Simulation summary

| compound | space group | case | functional | CBM effective mass [m_0] |
|---|---|---|---|---|
| ordered CdSe₀.₂₅S₀.₇₅ | R3m | - | r2SCAN | 0.15 |
| ordered Ga₀.₅Al₀.₅Sb | R3m | - | r²SCAN, without spin-orbit coupling, over all directions | 0.07 |
| chalcopyrite AgInS₂ | - | - | HSE06 with spin-orbit coupling where it matters, over all directions | 0.17 |
| Ba2 In1 Se5 Y1 | Cmc2₁ | - | HSE06 with spin-orbit coupling where it matters, over all directions | 0.26 |
| Cd1 Ga1 Sb1 Te1 | R3m | carriers: electrons | HSE06 with spin-orbit coupling where it matters, over all directions | 0.04 |
| Ba1 Te3 | P-42₁m | - | r²SCAN, without spin-orbit coupling, over all directions | 0.63 |
| Cl4 K1 Tl1 | I4₁/a | - | HSE06 with spin-orbit coupling where it matters, over all directions | 0.70 |
| Ga5 O12 Sc3 | Ia-3d | - | r²SCAN, without spin-orbit coupling, over all directions | 0.89 |
| Ag2 Cd1 Ge1 S4 | Pmn2₁ | - | r²SCAN+rVV10, without spin-orbit coupling, over all directions | 0.18 |
| O4 Sn2 Ti1 | P4₂/mbc | - | r²SCAN+rVV10, without spin-orbit coupling, over all directions | 2.03 |
| O7 Pb1 Ti3 | P2₁/m | - | HSE06 with spin-orbit coupling where it matters, over all directions | 3.36 |
| Ca4ZnO5 | I4 | - | HSE06 with spin-orbit coupling where it matters, over all directions | 0.43 |